{"formula": "slab model of the orthorhombic Pbcn Hf₀.₅Zr₀.₅O₂ (001) surface (free-standing, 8 cation layers)", "case": "indexed with a = 5.0 Å, b = 5.7 Å, c = 5.2 Å, alternating Hf/Zr layers, no adsorbates", "xc": "one-shot HSE06 on r2SCAN+rVV10 orbitals and geometries", "remark": "not checked against measurements; the k-mesh can miss a band edge", "χ (bulk CBM, two-surface average) [eV]": 1.93}
{"formula": "a free-standing (11-20) film of 10 cation layers cut from wurtzite (P63mc) ZnO", "case": "with 1 × (O replaced by 2 F) on each face per 29 Å² cell", "xc": "r2SCAN+rVV10", "remark": "not checked against measurements; the k-mesh can miss a band edge", "χ (bulk CBM, two-surface average) [eV]": 5.37}
{"formula": "unsupported (1̄11) nanosheet comprising 8 cationic layers of m-HfO₂ (P21/c)", "case": "pristine surfaces, 2D lattice optimized, areas of the initial as-cut cell", "xc": "r2SCAN+rVV10", "remark": "not checked against measurements; the k-mesh can miss a band edge", "χ (bulk CBM, two-surface average) [eV]": 2.73}
{"formula": "a free-standing (011) film of 8 cation layers cut from polar orthorhombic (Pca21) ZrO2", "case": "polar axis c, with 1 × (OH⁻ added on the positive face and H⁺ added on the negative face) per 38 Å² cell", "xc": "r2SCAN+rVV10", "remark": "not checked against measurements; sensitive to the arrangement of H; the k-mesh can miss a band edge", "electron affinity of the P+ face measured from the bulk E_C [eV]": 2.88, "electron affinity from the bulk CBM at the negative polar surface [eV]": 1.73}
{"formula": "a free-standing (001) film of 6 cation layers cut from brookite (Pbca) TiO2", "case": "indexed on a 9.2 × 5.4 × 5.1 Å cell, bare", "xc": "one-shot HSE06 on r2SCAN+rVV10 orbitals and geometries", "remark": "not checked against measurements; one-shot gaps come out too wide in this compound; the k-mesh can miss a band edge", "χ (bulk CBM, two-surface average) [eV]": 3.92}
{"formula": "freestanding rutile-type SnO₂ (P42/mnm) nanosheet with (100) faces and a thickness of 6 cation layers", "case": "under +2% biaxial strain, clean surfaces", "xc": "one-shot HSE06 on r2SCAN+rVV10 orbitals and geometries", "remark": "not checked against measurements; a one-shot gap may be too wide; the k-mesh can miss a band edge", "χ (bulk CBM, two-surface average) [eV]": 6.56}
{"formula": "a free-standing (01-12) film of 8 cation layers cut from α (corundum, R-3c) Al2O3", "case": "indexed on a 4.8 × 4.8 × 13.0 Å cell, with 1 × (O replaced by 2 F) on each face per 24 Å² cell", "xc": "one-shot HSE06 on r2SCAN+rVV10 orbitals and geometries", "remark": "not checked against measurements; the k-mesh can miss a band edge", "χ (bulk CBM, two-surface average) [eV]": 2.59}
{"formula": "8-cation-layer CeO₂(110) slab (fluorite, Fm-3m) in vacuum", "case": "under -2% biaxial strain, clean surfaces", "xc": "HSE06 on r2SCAN+rVV10 geometries", "remark": "not checked against measurements; the k-mesh can miss a band edge", "χ (bulk CBM, two-surface average) [eV]": 2.48}
{"formula": "free-standing (100) film of 2 cation layers cut from body-centred tetragonal (P42/mnm) GaN", "case": "orientation given in the axes of a 5.5 × 5.5 × 3.2 Å cell, both faces clean", "xc": "HSE06 on r2SCAN+rVV10 geometries", "remark": "not checked against measurements; the k-mesh can miss a band edge", "χ (bulk CBM, two-surface average) [eV]": 2.91}
{"formula": "a free-standing (110) film of 10 cation layers cut from rock salt (Fm-3m) MgO", "case": "2×2 cell, with 1 NH3 taken up on each face per 50 Å² cell", "xc": "one-shot HSE06 on r2SCAN+rVV10 orbitals and geometries", "remark": "not checked against measurements; sensitive to the arrangement of H; the k-mesh can miss a band edge", "χ (bulk CBM, two-surface average) [eV]": -0.06}